First-principles data

DFT-HSE06 predicts that hexagonal Ta2GeB in P63/mmc, no. 194 has an E_form of -0.6 eV/atom. TM predicts that trigonal GePb5C2 in P3m1, no. 156 has an E_form of 0.8 eV/atom. DFT-HSE06 gives tetragonal VCr7 in I4/mmm, no. 139 (remark: doubtful: a missing or small moment may come from starting with too little spin, or none) an E_form of 0.9 eV/atom. DFT-HSE06 gives cubic Mg3AuN in Pm-3m, no. 221 an E_form of -0.5 eV/atom.